First-principles data

Q: What does r2SCAN+U give for CoLiP2O7 (space group P1)?
A: The conduction-band effective mass is 14.00 m0.